A Zn atom (neighbours O at 1.92, 1.94 and 2.03 Å; H at 1.59 Å; nearest metal Zn at 2.82 Å; 1.59 Å from the defect) at interstitial H (charge -1; as H on metal; nearest metals Zn at 1.6 Å, In at 1.8 Å, Zn at 3.0 Å, Ga at 3.2 Å and In at 3.3 Å) in InGaZnO4 quenched into the amorphous state at 270 K ps⁻¹ was studied in HSE06 on r2SCAN geometries (remark: such values missed their lab check; a learned potential made the glass; usually not the lowest form at this charge; includes a lasting rearrangement of the glass), where its electric quadrupole interaction constant C_Q(⁶⁷Zn) equals 16.1 MHz and its EFG asymmetry parameter η equals 0.77. the aqueous equilibrium [TeO(HO2)(OH)4]⁻ ⇌ [TeO2(HO2)(OH)3]²⁻ + H⁺ (ligand, in any protonation state: peroxide) was studied in LC-ωPBE-D3(BJ)/SMD//B3LYP-D4 with no outer waters and a literature proton hydration energy (remark: the same calculation in ωB97M-V/SMD missed its lab check; the method's mean absolute error on like measurements is 4.1 log units), where its negative base-10 logarithm of the acid dissociation constant at 25 °C equals 13.7.